Within r²SCAN, MnPt9In2 [P4/mmm] is found to have a nearest neighbours (Mn–Pt) of 2.75 Å, a nearest neighbours (Pt–Pt) of 2.75 Å and a nearest neighbours (Pt–In) of 2.82 Å.
Within r²SCAN, K4PuO5 [P-1, #2] is found to have a hole mass (at 2° from [111]) of 14 m_e.
Mg3HfCo8 [P3m1, #156] was studied in r²SCAN, where its magnetisation equals 0.87 T and its spin polarisation at Fermi level equals -55 %.
Within r²SCAN, Ca4Au5Si2 [P2/m, #10] is found to have a bulk modulus of 62 GPa.